Formula & Space group & System & Method & Mean outward shift of the defect site's first shell of neighbours [Å] & Largest shift of a host atom [Å] \\
\hline
hexagonal Mg$_6$AuBi$_2$ & P-62m, No. 189 & neutral $\mathrm{Bi_{Mg}}$ center (10-fold site), 27-atom cell & r2SCAN & 0.094 & 0.249 \\
tetragonal InAlPAs & P-4m2, No. 115 & neutral $\mathrm{As_{P}}$ center, 32-atom cell & r2SCAN & 0.056 & 0.061 \\
tetragonal CuIn$_5$S$_4$Se$_4$ & P-42m, No. 111 & neutral $\mathrm{V_{In}}$ center (next to 2 S and 2 Se), 28-atom cell & r2SCAN & -0.210 & 0.302 \\
cubic Sc$_6$Ga$_2$O & Fm-3m, No. 225 & neutral $\mathrm{Sc_{Ga}}$ center, 36-atom cell & r2SCAN & 0.033 & 0.072 \\
MgLa9Sn2 & P4/mmm & neutral Sn vacancy, 24-atom cell & r2SCAN & 0.042 & 0.095 \\
monoclinic NbW$_3$S$_3$Se$_5$ & Pm, No. 6 & neutral $\mathrm{V_{Se}}$ center (site 1 of 5), 24-atom cell & r²SCAN+rVV10 & -0.109 & 0.138 \\
Ga4PAsSb2 & Amm2 & neutral Ga vacancy (next to 1 As, 1 P and 2 Sb), 32-atom cell & r2SCAN & -0.211 & 0.365 \\
orthorhombic PdCuSn$_4$ & Fmmm, No. 69 & neutral $\mathrm{V_{Pd}}$ center, 24-atom cell & r2SCAN & -0.078 & 0.160 \\
monoclinic AgSbSe$_3$ & C2/m, No. 12 & neutral $\mathrm{V_{Sb}}$ center, 30-atom cell & r2SCAN & 0.059 & 0.207 \\
Al2GaInP4 & P2221 & point defect V_In⁰, periodic cell with 32 atoms & r2SCAN & -0.049 & 0.125 \\
ZrMn6GaSn5 & P-6m2 & neutral Sn vacancy (site 1 of 4), 39-atom cell & r2SCAN & -0.025 & 0.051 \\
monoclinic AgAu$_3$Cu$_2$Sn$_2$ & Pm, No. 6 & neutral $\mathrm{V_{Cu}}$ center (next to 1 Ag, 3 Au, 2 Cu and 4 Sn), 32-atom cell & PBEsol & -0.063 & 0.757 \\
tetragonal Rh$_2$PtIn & P4/mmm, No. 123 & neutral $\mathrm{Rh_{In}}$ center, 32-atom cell & r2SCAN & -0.058 & 0.082 \\
FeCoSi & P-62m & neutral Fe vacancy, 27-atom cell & r2SCAN & -0.023 & 0.457 \\
CdO & P63mc & neutral Cd vacancy (site 1 of 2), 32-atom cell & r2SCAN & 0.312 & 0.780 \\
monoclinic Ca$_3$Ni$_6$Cu$_2$Al & C2/m, No. 12 & neutral $\mathrm{V_{Cu}}$ center, 36-atom cell & r2SCAN & -0.009 & 0.193 \\
Cu2HfSe3 & P21/m & neutral Se vacancy (next to 3 Cu and 1 Hf), 24-atom cell & r²SCAN+D3(BJ) & -0.144 & 0.290 \\
LuFe4Al8 & I4/mmm & neutral Fe vacancy, 26-atom cell & r2SCAN & 0.004 & 0.053 \\
hexagonal FrNiBr$_3$ & P6$_3$/mmc, No. 194 & neutral $\mathrm{V_{Br}}$ center, 30-atom cell & r2SCAN & 0.173 & 0.195 \\
monoclinic Y$_3$Pt$_2$Zn$_9$ & C2/m, No. 12 & neutral $\mathrm{V_{Zn}}$ center (9-fold site), 28-atom cell & r2SCAN & -0.077 & 0.396 \\
monoclinic TiAlTa$_2$C$_4$ & P2/m, No. 10 & neutral $\mathrm{Ta_{Ti}}$ center, 32-atom cell & r2SCAN & 0.009 & 0.025 \\
monoclinic Zn$_6$SeTe$_5$ & Pm, No. 6 & neutral $\mathrm{V_{Te}}$ center (site 1 of 5), 24-atom cell & r2SCAN & -0.269 & 1.026 \\
monoclinic CoNi$_7$Ge$_4$ & Pm, No. 6 & neutral $\mathrm{V_{Ge}}$ center (site 2 of 4), 24-atom cell & r2SCAN & -0.062 & 0.534 \\
rhombohedral SrAl$_2$As$_2$ & R-3m, No. 166 & neutral $\mathrm{V_{Al}}$ center, 35-atom cell & r2SCAN & 0.094 & 0.306 \\
cubic Fe$_2$Pd & Fd-3m, No. 227 & neutral $\mathrm{Fe_{Pd}}$ center, 24-atom cell & r2SCAN & -0.017 & 0.020 \\
tetragonal TaNbAl$_2$ & P4/mmm, No. 123 & neutral $\mathrm{Nb_{Ta}}$ center, 32-atom cell & r2SCAN & 0.005 & 0.008 \\
TaSiC2 & R3m & neutral Ta-on-Si antisite, 28-atom cell & r2SCAN & 0.143 & 0.182 \\
monoclinic YPtSi$_2$ & P2$_1$/m, No. 11 & neutral $\mathrm{Pt_{Si}}$ center (3-fold site), 32-atom cell & r2SCAN & 0.077 & 0.207 \\
rhombohedral Rb$_2$Sn$_2$O$_3$ & R-3m, No. 166 & neutral $\mathrm{V_{O}}$ center, 28-atom cell & r2SCAN & -0.225 & 0.225 \\
cubic VWCr$_2$ & Fm-3m, No. 225 & neutral $\mathrm{v_{V}}$ center, 32-atom cell & r2SCAN & -0.007 & 0.021 \\
cubic HfCu$_4$Al & F-43m, No. 216 & neutral $\mathrm{Hf_{Cu}}$ center, 48-atom cell & r2SCAN & 0.087 & 0.151 \\
tetragonal Nb$_2$Ir$_9$Rh & P4/mmm, No. 123 & neutral $\mathrm{V_{Rh}}$ center, 48-atom cell & r2SCAN & -0.016 & 0.043 \\